{"compound": "monoclinic CsAsF4 (100) surface", "space_group": "C2", "system": "11.4 Å thick", "method": "r2SCAN meta-GGA", "ionization energy [eV]": 7.07}